First-principles data

When the reaction [C2H5O]* + MoF6 → F* + [C2H5O]MoF5 at a full inhibitor layer of ethanol (bound by EtOH + OH* → C2H5O* + H2O; 5.4 per nm²), less one molecule per cell, on OH-terminated amorphous Al2O3 (7.2 OH nm⁻²) (1.11 nm² cell) is calculated with HSE06-D3(BJ)//r2SCAN+rVV10 (remark: not checked against measurements; from a constrained structure, not a true saddle; one patch of a glass that a learned potential made; the slab has a lower form), the saddle-point energy relative to the isolated reactants is -0.27 eV and the reaction barrier from the adsorbed state is 0.33 eV.
When a near-interface Si dangling bond with three Si back-bonds at HfSiO4/Si(001) (0.6 Å into the Si from interface 1, the upper (001) face of Si against HfSiO4, total charge 0, reaction: Si• + H2O → Si-OH + H) is calculated with RPBE (remark: one path at one site in one model; the released atom ends up bonded, not free; an end point may not be fully relaxed; more than one step, with one saddle converged; the path dips below its start; the reactants have a lower arrangement; not checked against measurements), the forward activation energy is 0.47 eV.
When the reaction [C4H9S]* + Ru(tmm)(CO)3 → [C4H9S]Ru(tmm)(CO)2* + CO (Ru(tmm)(CO)3 = tricarbonyl(trimethylenemethane)ruthenium) at a full inhibitor layer of butanethiol (bound by BuSH + OH* → C4H9S* + H2O; 3.8 per nm²), less one molecule per cell, on disordered RuO2 layer on Ru(0001), with 3.8 OH per nm² (a model of ruthenium's native oxide) (1.57 nm² cell, gas at 10 Pa) is calculated with transition-state theory on rev-vdW-DF2//r2SCAN+rVV10 (remark: not checked against measurements; its electronic state is in doubt; one patch of a glass that a learned potential made; the reference layer relaxed to a lower form; with estimated vibrations), the −kB d ln k_des/d(1/T) of the gaseous product at 250 °C is 0.23 eV and the log10 k in s⁻¹ for the product desorption step at 250 °C is 12.4.
We ran PBEsol on rescaled r2SCAN geometries (VASP) on O on Si's site at the stacking fault (4,1) on (0001) in SiC in P63mc (4H polytype, Zhdanov numbers counted towards the Si face, charge 0, relative to its hexagonal site in the bulk) (remark: not checked against measurements) and found that its site energy ΔE in a cubic stacking environment, 0.3 Å from the centre of the planar defect towards the cation-terminated face is 0.006 eV, its E_site (cubic stacking, 2.2 Å from the fault midplane toward the anion face) is 0.012 eV and its segregation energy in a hexagonally stacked layer 2.8 Å from the fault centre towards the cation face is -0.012 eV.
We ran PBE0-D3(BJ)//ωB97X-D3(BJ) on gaseous Ni(dmap) (name: (1-dimethylamino-2-propoxo)nickel) (remark: not checked against measurements) and found that its ionisation energy (vertical) is 6.43 eV, its adiabatic ionization energy is 6.27 eV and its EA_vert is 0.24 eV.
When the ligand transfer O* + SOCl2 → O-SOCl* + Cl*, which hands Cl to a top Ti atom (originally bonded to 5 O) on bare anatase TiO2(101) (1.55 nm² cell) is calculated with transition-state theory on ωB97M-V//r2SCAN+rVV10 (remark: not checked against measurements), the log10 r (r in s⁻¹ per free site) from the gas phase at 1 Torr, 150 °C is 1.7, the log10 r (r in s⁻¹ per free site) from the gas phase at 1 Torr, 250 °C is 1.5, the log10 r (r in s⁻¹ per free site) from the gas phase at 1 Torr, 350 °C is 1.3, the log10 k (k in s⁻¹) at 150 °C, starting from the adsorbed state is 3.8, the log10 k (k in s⁻¹) at 250 °C, starting from the adsorbed state is 5.4 and the log10 k (k in s⁻¹) at 350 °C, starting from the adsorbed state is 6.5.
We ran rev-vdW-DF2 on the reaction Ru(acac)3(g) + 3/2 CH3OH(g) → Ru(s) + 6 C2H4(g) + 3 CO2(g) + 3/2 HCHO(g) (acac: acetylacetonate) (remark: this method missed its lab check, putting depositions too far uphill) and found that its ΔE_rxn (electronic) is 4.76 eV, its reaction free energy at 200 °C with each gas at 1 bar is -1.80 eV, its reaction free energy at 300 °C with each gas at 1 bar is -3.02 eV and its reaction free energy at 400 °C with each gas at 1 bar is -4.23 eV.
When the C–C complex (CSi–CSi) in beta-Si3N4 in P63/m, #176 (charge +1, Cs symmetry, atom: the defect's C with the shorter distance to its nearest N, with 3 N as neighbours) is calculated with DFT (r2SCAN), the single-atom spring constant k_max along the stiffest direction with all other atoms clamped is 54.1 eV/Å², the on-site force constant along the intermediate principal axis (all other atoms fixed) is 46.2 eV/Å² and the minimum principal value of the onsite force-constant tensor Φii (all other atoms clamped) is 17.7 eV/Å².
We ran r2SCAN-D4//ωB97X-D3(BJ) on the gas-phase DEA pathway of Co(SiH3)(CO)4 with Co(CO)4⁻ as the ionic fragment and SiH3 as the neutral fragment (remark: not checked against measurements; the double hybrid and the other functionals disagree) and found that its thermochemical reaction threshold ΔE(0 K) is -0.55 eV.
When the TS of the protolysis SiH2I2(g) + N2H4(g) → SiH2INHNH2(g) + HI(g) (singlet path) is calculated with ωB97X-D3(BJ), the bond-breaking Si···I distance is 3.80 Å, the MBO(Si–I) for the breaking bond is 0.09, the bond-breaking H···N distance is 1.14 Å, the MBO(H–N) for the breaking bond is 0.62, the forming Si–N bond length is 1.82 Å and the Mayer bond order of the developing silicon–nitrogen bond is 0.91.
When the reaction Rh(cod)(Cp)* + O* → Rh(cyclo[CCH2CH2CHCHCH2CH2CH])(Cp)* + OH* on Rh(211) (cod: 1,5-cyclooctadiene) is calculated with optB88-vdW//rev-vdW-DF2 (remark: the same calculation in rev-vdW-DF2 missed its lab check), the ΔE‡ from the separately adsorbed reactants is 0.73 eV.
When a Zn atom (bonded to 4 O; to 5 O without the defect; 3.72 Å from the defect) at an O vacancy (charge +2; the missing O was bonded to 2 In and 2 Zn; nearest metals In at 2.2 Å, Zn at 2.5 Å, Zn at 2.5 Å, In at 2.7 Å and In at 3.2 Å) in indium zinc oxide (amorphous, 1 In per 3 Zn) is calculated with DFT (r2SCAN) (remark: such values missed their lab check; a learned potential made the glass), the ⁶⁷Zn C_Q is -13.0 MHz and the EFG asymmetry parameter η is 0.34.
We ran LAK on r2SCAN geometries on a Zn atom (neighbours O at 1.89, 1.93, 2.02 and 2.20 Å; H at 1.75 Å; nearest metal Ga at 2.96 Å; 1.75 Å from the defect) at interstitial H (charge 0; as H on metal; nearest metals Zn at 1.8 Å, Zn at 2.3 Å, In at 3.2 Å, Ga at 3.2 Å and In at 3.3 Å) in amorphous-phase InGaZnO4 (remark: a learned potential made the glass; the structure isn't a minimum in HSE06; this form is never the stable one in HSE06) and found that its s-projected atomic spin population (PAW sphere) is -0.016 electrons, its p-electron spin moment of the atom within its PAW sphere is 0.014 electrons and its net spin of d character in the atom's projector augmented-wave sphere is 0.094 electrons.
When slip by [1-10] on (112) in NbP in I41md (between atomic planes 1.82 Å apart) is calculated with RPBE on r2SCAN geometries (remark: not checked against measurements), the unstable stacking-fault energy, relaxed only along the normal is 2732 mJ/m².
When [Pb(C3H4N2)(H2O)5]2+ in water (pentagonal pyramidal, singlet, ligand bound by 1 ring N, protonated at ring N; ligand, in any protonation state: pyrazole) is calculated with B3LYP-D4/C-PCM with 12 explicit outer waters, the Pb–N(ligand ring) bond length (mean) is 2.469 Å, the mean Pb–O(aqua) distance is 2.696 Å, the number of hydrogen bonds accepted from the solute by outer-shell water molecules is 10 and the number of H-bonds accepted from outer-shell waters is 4.
When the reaction CHCHCCO* → CHCHC* + CO* on Ir(111) is calculated with r2SCAN+rVV10//rev-vdW-DF2 (remark: the same calculation in rev-vdW-DF2 missed its lab check), the intrinsic activation energy of the surface step, from the adsorbed reactant is 0.20 eV.